{"compound": "PbSr₂", "space_group": "Fm3̄m, cubic", "method": "DFT (r2SCAN)", "density ρ [g/cc]": 4.848, "mean nearest-neighbour (NN) spacing [Å]": 3.491, "lattice parameter along the a axis [Å]": 8.062, "average distance from the Pb site to its 8 nearest neighbors [Å]": 3.491}
{"compound": "GaAlAg₂S₄", "space_group": "I4̄, tetragonal", "method": "HLE17", "electron effective mass m* [m_0]": 0.28}